Computed values

formula	case	functional	remark	mean reaction energy between zero coverage and this coverage [eV]	average ΔE of reaction over the coverage range from 4.6 per nm² to the present coverage [eV]
hydroxylated monoclinic HfO2(-111) with 2.3 terminal and 2.3 bridging OH per nm², after adsorption of 6.1 HF per nm²	reaction HF(g) → HF(surface, split or whole), periodic surface cell, 1.31 nm² in area	RPBE//r2SCAN+rVV10	not checked against measurements; a rebuilt layer, which a real surface needn't reach	-1.11	-0.77